compound; system; functional; remark; Co 4s share of the extra electron's orbital in the relaxed anion [%]
gaseous Co(PF3)2; name: bis(trifluorophosphine)cobalt; ωB97M-V//ωB97X-D3(BJ); "a ground state's spin is unsure; spin-contaminated"; 8